Simulation summary

Compound; Functional; Remark; Separation from the next energy level [meV]
GaAs:Si ([Si] = 1×10¹³ cm⁻³, ε = −0.4%); VASP (r2SCAN); the next with an even envelope; 14.7
InP:Cd ([Cd] = 8×10¹⁶ cm⁻³, ε = +0.6%); VASP (PBEsol); the next with an even envelope; 24.7
+0.45%-strained Si:Ga with a doping concentration of 1×10¹⁷ cm⁻³; VASP (PBEsol); the next with an even envelope; 30.3
GaAs:Zn ([Zn] = 1×10¹³ cm⁻³, ε = +0.45%); VASP (r2SCAN); the next with an even envelope; 17.0